Se₂Zr₃ (Fmmm) by r2SCAN+rVV10 → mean density of states in a window of roughly ±0.4 eV centred on EF 0.417 states/eV per atom